Simulation summary

DFT-PBEsol gives WRu3Cu2 (space group P4/mmm) a product of resistivity and electron mean free path in the ab plane of 4.585 10⁻¹⁶ Ω m², a ρλ product along [001] of 10.59 10⁻¹⁶ Ω m², a Poisson's ratio (Voigt–Reuss–Hill average) of 0.347, an isotropic aggregate VP of 5.362 km s⁻¹, a S-wave velocity of the polycrystalline material of 2.594 km s⁻¹ and a Debye characteristic temperature from elastic data of 367.0 K. DFT-PBEsol predicts that BaRuRhP2 (space group I-4m2) has a product of resistivity and electron mean free path in the ab plane of 16.65 10⁻¹⁶ Ω m², a ρλ product along [001] of 33.15 10⁻¹⁶ Ω m², a Poisson's ratio (Voigt–Reuss–Hill average) of 0.264, an isotropic aggregate VP of 5.041 km s⁻¹, a S-wave velocity of the polycrystalline material of 2.856 km s⁻¹ and a Debye characteristic temperature from elastic data of 352.5 K.